{"compound": "Nb3VAu2", "space_group": "Amm2", "method": "LDA", "remark": "doubtful: it includes the strain energy of another functional's geometry", "Nb2Au–V2Au mixing energy (Fmmm endmembers as reference) [meV/atom]": 20.60}
{"compound": "NbVAu", "space_group": "Cmmm, No. 65", "method": "optB88-vdW", "remark": "doubtful: it includes the strain energy of another functional's geometry", "Nb2Au–V2Au mixing energy (Fmmm endmembers as reference) [meV/atom]": 19.29}